| Formula | Symmetry | System | Method | Remark | Result |
|---|---|---|---|---|---|
| VMnAl2B2 | Amm2 | +2% biaxial strain in the (001) plane, other dimensions held | PET-OMat-S (machine-learned potential) | - | energy relative to the unstrained cell 9.909 meV/atom; mean in-plane stress, positive in tension 7.358 GPa |
| TiCoNiSi3 | R3m | -1% (0001) biaxial strain | PET-OMat-S (machine-learned potential) | - | energy relative to the unstrained cell 2.534 meV/atom; mean in-plane stress, positive in tension -2.983 GPa |
| InGa2BP4 | P3m1 | P3m1 order with 40% unlike pairs | PBE | - | computed band gap 0.00 eV |
| HgSnN2 | P-6m2 | - | LDA | doubtful: it includes the strain energy of another functional's geometry | formation energy 0.92 eV/atom |
| Ga2AlBAs4 | Pm | - | MACE-MPA-0 (machine-learned potential) | - | volume 21.1 Å³/atom |
| CdGePBi | R3m | - | r2SCAN | doubtful | density of states within about 0.2 eV of the Fermi level 0.243 states/eV per atom |
| SnMoS2Se2 | P-6m2 | +2% biaxial strain in the (0001) plane | rev-vdW-DF2 | - | strain normal to the (0001) plane -1.021 % |
| ordered In0.5Ga0.5Se | R3m | under 2 GPa | r2SCAN+D3(BJ) | without LO-TO splitting | highest zone-center phonon 279 cm-1 |